DFT results

Calculations on Zn2HfGeO6 (R3, rhombohedral) with DFT (PBE) yield a calculated band gap of 2.83 eV.
Calculations on CdHg5S6 (C2) with PW91 yield a calculated band gap of 1.27 eV.
With DFT (PBE), we obtain for perovskite-type RbNbO3 (Amm2, orthorhombic) ((001)-plane biaxial strain: +2%) a calculated band gap of 2.22 eV.
Calculations on YIn2GaO6 (R3, rhombohedral) (uniaxial [1-100] strain of +2%) with hybrid DFT (HSE06) yield a calculated band gap of 3.41 eV.
With hybrid DFT (HSE06), we obtain for Sr2RuHfO6 (P4/mmm) a calculated band gap of 0.00 eV.
Calculations on ordered AlP0.75As0.25 (P-4m2, tetragonal) ((001)-plane biaxial strain: +1.5%) with GW (G0W0@PBEsol) yield a calculated band gap of 2.01 eV.
Calculations on GaTa (Cmmm, orthorhombic) (uniaxial [010] strain of -3%) with DFT (LDA) yield a calculated band gap of 0.00 eV.
Calculations on Cu3In2ScO6 (C2/m, monoclinic) with DFT (r2SCAN) yield a calculated band gap of 1.33 eV.
With DFT (PBEsol), we obtain for Ta5Ge3 (I4/mcm, tetragonal) ((001)-plane biaxial strain: +3.6%) a calculated band gap of 0.00 eV. Experimentally, unstrained Ta5Ge3 (α, I4/mcm) has a band gap of 0 eV (metallic, no gap).
With DFT (PBEsol), we obtain for ordered TiSi0.5Ge0.5O4 (Imm2, orthorhombic) ((001)-plane biaxial strain: -1%) a calculated band gap of 1.43 eV.
With DFT (r2SCAN), we obtain for MoGaAs (I4mm) (+1.6% biaxial strain in the (110) plane) a calculated band gap of 0.00 eV.
With r2SCAN+D4, we obtain for Rb6ClBr5 (C2/m) a calculated band gap of 4.91 eV.